DFT results

formula & symmetry & system & theory & remark & result \\
\hline
tetragonal Sr$_{2}$TiTaO$_{6}$ & I4/m & Nb replacing Ta (NbTa), site fraction 1/4 & PBEsol & - & electronic density of states near the Fermi level (within about 0.4 eV) 0.209 states/eV per atom \\
SiO$_{2}$ & - & (110) slab, thickness ~12 Å, S replacing the outermost O atoms & LDA & - & mean distance to the closest neighbouring atom 1.634 angstrom; thickness between the outermost atoms 12.52 angstrom; nearest-neighbor distance between a substituted site and the rest of the film 1.932 angstrom \\
LaTaO4 & Cmc21 & neutral H interstitial, 24-atom cell, from the pure elements & PBE & doubtful: it includes the strain energy of another functional's geometry & ΔE$_{f}$ 1.39 eV \\
monoclinic ZrSnS$_{4}$ & P2/m & two-dimensional crystal, 2-layer & PBE+D3(BJ) & - & cleavage energy 0.37 J/m² \\
monoclinic Hg$_{2}$P$_{3}$Cl & C2/c & (001)-oriented surface, 11.2 Å thick & HSE06@PBE & - & calculated band gap E$_{g}$ 0.55 eV \\
Hf3C2N & Immm & - & SevenNet-0 (machine-learned potential) & - & volume 12.3 Å³ per atom \\
Mg6P3Br2Cl & R32 & - & PBEsol & - & density ρ 2.543 g/cm^3; mean distance to the closest neighbouring atom 2.601 angstrom; cell length a 7.876 angstrom; c-axis lattice parameter 15.82 angstrom; mean nearest-neighbour (NN) distance of chlorine for a coordination number of 5 2.574 angstrom; mean nearest-neighbour (NN) distance of bromine for a coordination number of 5 2.658 angstrom \\
HfSTe & - & Bi replacing Te (BiTe) in a sheet, x_Bi = 25% & r²SCAN & doubtful & work function 4.80 eV \\